- tetragonal CuGa3Bi2Te2 (P-4m2): PET-MAD-S 1.6 (machine-learned potential) modulus of rigidity (Hill average) 25.28 GPa, Young's modulus (Voigt–Reuss–Hill average) 64.13 GPa, C11 83.79 GPa, C12 18.63 GPa, C13 36.03 GPa, C33 66.44 GPa
- orthorhombic ordered BaSe0.75Te0.25 (Pmmm): MACE-MPA-0 (machine-learned potential) modulus of rigidity (Hill average) 21.69 GPa, Young's modulus (Voigt–Reuss–Hill average) 54.19 GPa, Poisson's ratio νH in the Hill approximation 0.249, longitudinal sound speed in the polycrystalline material 3.649 km s⁻¹, S-wave velocity of the polycrystalline material 2.108 km s⁻¹, θD^el 205.7 K
- tetragonal LaNiGe2Si (I4mm): optB88-vdW cell volume per atom 18.7 Å³/atom
- W5MoSi2 (P-4m2): HSE06 theoretical VBM–CBM gap 0.00 eV